With PBE+D4, we obtain for a nitrogen dopant on an oxygen site (N(O)) (next to 1 Ga) in ZnTlGaO₄ (R3m) (sublattice concentration 1/16) a calculated gap between filled and empty levels of 0.000 eV.
With DFT-PBEsol, we obtain for a silver dopant on a ruthenium site (Ag(Ru)) in TiRu₂Al (P4/mmm) (25% Ag-doped) a lattice constant a of 3.055 Å, a lattice constant c of 6.081 Å, a mean distance from the doped site to its 8 nearest neighbours of 2.683 Å and a change in volume per atom of 3.805 %.
Calculations on Ba₄Zr₂HfPbO₁₂ (I4/mmm) with HSE06@PBE yield a calculated band gap of 4.20 eV.
Calculations on a 2D sheet of NbSe₂ with DFT-PBE yield a work function of 5.49 eV.
Calculations on F substituting for O (next to 2 Hf and 1 Nb) in TiHf2NbO8 (C2/m) (12.5% F) with DFT (LDA) yield a lattice constant a of 9.346 Å, a lattice constant b of 6.219 Å, a lattice constant c of 4.746 Å, a mean distance from the doped site to its 3 nearest neighbours of 2.153 Å and a change in volume per atom of -0.125 %.
Calculations on a (112̄0)-oriented HgMg₃S₃Se surface (P3m1) (film thickness 6.2 Å) with WC yield an electron affinity of 3.40 eV.
With MACE-MPA-0 (machine-learned potential), we obtain for Ba₂ZrSnO₆ (P4/mmm) a volume of 15.0 Å³/atom.
With DFT-PBE, we obtain for MgCd₃Hg₂Zn₂Te₈ (C2) a volume of 34.3 Å³/atom.
With PBEsol+D3(BJ), we obtain for CaPb3I8 (P-3m1) a bulk modulus of 24 GPa.
Calculations on a (110)-oriented InBi surface (F4̄3m) (film thickness 9.7 Å) with DFT-r2SCAN yield an ionization energy of 4.31 eV.
With DFT-r2SCAN, we obtain for the (100) surface of AlSb (I-4m2) (10.9 Å film) a work function of 4.22 eV. Measurements on AlSb (zincblende, F-43m) find a work function of 4.86 eV.
With PET-OMAD-S+D3(BJ) (machine-learned potential), we obtain for CsKTeCl₆ (F4̄3m) an energy of formation of -1.44 eV/atom.
With r²SCAN+D4, we obtain for an arsenic dopant on a tellurium site (As(Te)) in a sheet of CuTe (sublattice concentration 1/16) (remark: doubtful) a work function of 4.71 eV.
With r²SCAN+D3(BJ)-ATM, we obtain for the (110) surface of antifluorite Rb2Se (Fm-3m) (11.5 Å film) an ionization energy of 3.44 eV.
Calculations on neutral interstitial carbon (Cᵢ) in SnSi₂C₃ (I4̄m2) (supercell size: 30 atoms) with PBE+D3(BJ) (remark: doubtful: the moment doesn't fit the electron count, so bands are partly filled on this k-mesh) yield a net spin moment of the cell of 0.885 μB and a largest spin moment on one atom of 0.297 μB.
With DFT-PBE, we obtain for CdZnGe₂O₆ (R3) a calculated widest gap near the Fermi level of 1.710 eV and a calculated gap between filled and empty levels of 1.710 eV.